First-principles data

crystal	case	functional	remark	result
pristine copper (111) substrate	C atom (bonded to 3 C and As) of intact adsorbed AsH2(tBu), adsorbate coverage of 1.14 per nm²	r²SCAN ΔSCF on r²SCAN+rVV10 geometries	not checked against measurements; the hole is probably overscreened in this small cell	core-level C 1s binding-energy shift (relative to C bonded to 3 C and As in gaseous AsH2(tBu), after adding the adsorbate-free surface's work function) -0.62 eV; final-state (screening) part of the C 1s shift (relative to C bonded to 3 C and As in gaseous AsH2(tBu), after adding the adsorbate-free surface's work function) -2.13 eV
hydroxylated α-Al2O3(0001) surface with 15.3 bridging OH groups per nm²	C atom (bonded to 3 H and N; one of 8 alike) of intact adsorbed Zr(NMe2)4, adsorbate coverage of 0.73 per nm²	PBEsol ΔSCF on r²SCAN+rVV10 geometries	not checked against measurements	ΔE_B C 1s relative to Zr(NMe2)4 in the gas phase, C with 3 H and N neighbours, averaged over 8 atoms -1.21 eV
hydroxyl-covered monoclinic HfO2(-111) with OH densities of 2.3 nm⁻² (terminal) and 2.3 nm⁻² (bridging)	C atom (in C4H13HfN2; bonded to 3 H and N; one of 4 alike) of the adsorbed product of the step O-Hf(NMe2)3* → O-HfH(NMe2)2* + MeN=CH2 (earlier: Hf(NMe2)4 binds at O-H and loses NMe2 as HNMe2), adsorbate coverage of 0.76 per nm²	HSE06 ΔSCF on r²SCAN+rVV10 geometries	not checked against measurements; the product may have lower forms	C 1s core-level shift (CLS) vs. C bonded to 3 H and N in gas-phase TDMAH, averaged over 8 such atoms -0.26 eV
α-cristobalite SiO2(101) with 4.9 single silanols per nm²	C atom (in a molecule with no bond to the surface; bonded to 3 H and C; one of 2 alike) of intact adsorbed Hf(MeCp)2Me(OMe), coverage 0.61 per nm²	HSE06 ΔSCF on r²SCAN+rVV10 geometries	not checked against measurements	core-level C 1s binding-energy shift (relative to C bonded to 3 H and C in gaseous Hf(MeCp)2Me(OMe)) -0.27 eV
bare hexagonal La2O3(0001)	C atom (bonded to O and 2 C) of intact adsorbed hexafluoroacetylacetone (enol), coverage 0.83 per nm²	HSE06 ΔSCF on r²SCAN+rVV10 geometries	not checked against measurements; a little less sure, as it converged slowly	C 1s binding energy shift relative to C bonded to O and 2 C in gas-phase Hhfac (heavy-atom neighbors at 1.31, 1.36 and 1.52 Å) -2.68 eV
hydroxylated (001) face of anatase-phase TiO2 bearing 4.7 terminal OH groups per square nanometer	C atom (in CH3O3S; bonded to 3 H and S) of reacted MeSO3H (split into CH3O3S (on Ti) and H (on O)), adsorbate coverage of 0.78 per nm²	PBEsol ΔSCF on r²SCAN+rVV10 geometries	not checked against measurements; the real surface's full reconstruction is left out; other products may be lower	C 1s XPS chemical shift vs. gas-phase CH3SO3H (C bonded to 3 H and S) -0.58 eV
Ru(0001)-(2×2) with 0.25 ML of O in hcp sites	C atom (bonded to 3 H and C) of intact adsorbed Pt(MeCp)Me3, adsorbate coverage of 0.99 per nm²	PBEsol ΔSCF on r²SCAN+rVV10 geometries	not checked against measurements; partly dissociated, with a bond stretched by over 18%	core-level C 1s binding-energy shift (relative to C bonded to 3 H and C in gaseous Pt(MeCp)Me3, after adding the adsorbate-free surface's work function) -1.13 eV
Si0.5Ge0.5(100)-2×1 with 1 ML of Cl (one on every dimer atom)	C atom (in C4H10AlO; bonded to 3 H and C; one of 2 alike) of reacted AlMe2(OiPr) (split into C4H10AlClO (with Cl from the slab, with no bond to the surface) and CH3 (on Ge)), adsorbate coverage of 0.82 per nm²	r²SCAN ΔSCF on r²SCAN+rVV10 geometries	not checked against measurements; one random arrangement of the alloy; other products may be lower	ΔE_B(C 1s) vs. C bonded to 3 H and C in AlMe2(OiPr)(g) -0.79 eV; initial-state part of the C 1s shift (relative to C bonded to 3 H and C in gaseous AlMe2(OiPr)) 0.30 eV; final-state effect on the C 1s binding-energy shift with respect to C bonded to 3 H and C in gaseous dimethylaluminum isopropoxide -1.09 eV
bare β-Si3N4(0001)	C atom (bonded to H and 2 O, and to N of the surface) of intact adsorbed HCOOH, coverage 0.67 per nm²	HSE06 ΔSCF on r²SCAN+rVV10 geometries	not checked against measurements; the surface is metastable, as it has a lower form; at best metastable, as a reacted form is lower	ΔE_b(C 1s) relative to the C site with bonds to H and 2 O in an isolated HCOOH molecule -1.21 eV
pristine (-111) facet of m-ZrO2	C atom (bonded to 3 H and Ga; one of 2 alike) of intact adsorbed GaMe3, adsorbate coverage of 0.75 per nm²	HSE06 ΔSCF on r²SCAN+rVV10 geometries	not checked against measurements	C 1s core-level shift (CLS) referenced to C with 3 H and one Ga as bonded neighbors in the free TMGa molecule -1.02 eV
indium(III) phosphide	Se replacing P next to C replacing P (Se_P–C_P), charge 0, atom: C with 4 In at 2.20 to 2.24 Å, part of the defect	HSE06 ΔSCF on r²SCAN geometries	such values missed their lab check; one k-point can split like atoms by about 0.3 eV	C 1s core-level binding energy shift relative to substitutional C on the P site in charge state -1 0.30 eV
H-covered Ge(100)-p(2×1) with all dimers doubly occupied (one H per dimer Ge)	C atom (in C2H5; bonded to 2 H and C, and to Ge of the surface) of the adsorbed product of the step Ge-H* + ZnEt2 → Ge-Et* + ZnHEt, adsorbate coverage of 0.78 per nm²	PBEsol ΔSCF on r²SCAN+rVV10 geometries	not checked against measurements; the product may have lower forms	C 1s core-level shift (CLS) relative to C bonded to 3 H and C in gas-phase ZnEt2 -1.63 eV
bare AlN(10-10)	C atom (in C4F3; bonded to F and 2 C) of reacted hexafluorobutadiene (split into 3 × F (on Al) and C4F3 (on Al and N)), coverage 1.08 per nm²	r²SCAN ΔSCF on r²SCAN+rVV10 geometries	not checked against measurements; other products may be lower	ΔBE(C 1s) vs. gas-phase C4F6 C bonded to 2 C and F -2.95 eV; initial-state part of the C 1s shift (relative to C bonded to 2 C and F in gaseous C4F6) -1.08 eV; final-state (screening) part of the C 1s shift (relative to C bonded to 2 C and F in gaseous C4F6) -1.87 eV
clean GaAs(110)	C atom (bonded to O, and to Ga of the surface) of intact adsorbed CO, adsorbate coverage of 0.74 per nm²	r²SCAN ΔSCF on r²SCAN+rVV10 geometries	not checked against measurements; less sure, as electrons probably drifted into a level that the hole pulls down	C 1s BE shift (reference: C attached to O in CO vapor) -4.11 eV; final-state relaxation contribution to the C 1s chemical shift from carbon bonded to oxygen in the free CO molecule -5.67 eV
bare Ta(110)	C atom (in C14H17Ru; bonded to 2 C, and to 3 Ta of the surface) of reacted Ru(EtCp)2 (split into C14H17Ru (on Ta) and H (on Ta)), coverage 0.81 per nm²	RPBE ΔSCF on r²SCAN+rVV10 geometries	not checked against measurements; other products may be lower	core-level C 1s binding-energy shift (relative to C bonded to H, 2 C and Ru in gaseous Ru(EtCp)2, the higher in binding energy of 2 such, after adding the adsorbate-free surface's work function) -1.16 eV
hydrogen-terminated silicon (110) with one hydrogen atom on each outermost silicon atom	C atom (in C5H3F6O2; bonded to 2 C and O) of reacted hexafluoroacetylacetone (enol) (turned into C5H3F6O2 (with H from the slab, on Si)), adsorbate coverage of 0.80 per nm²	PBEsol ΔSCF on r²SCAN+rVV10 geometries	not checked against measurements; other products may be lower; less sure, as electrons probably drifted into a level that the hole pulls down	C 1s binding energy shift relative to C bonded to O and 2 C in gas-phase Hhfac (heavy-atom neighbors at 1.31, 1.36 and 1.52 Å) -2.51 eV